Zr₃Pd₂Pt₂As₄ [Fmm2]; LDA (remark: doubtful: it includes the strain energy of another functional's geometry); Zr₃Pt₄As₄–Zr₃Pd₄As₄ mixing energy (I4̄2m endmembers as reference): 0.305 meV per atom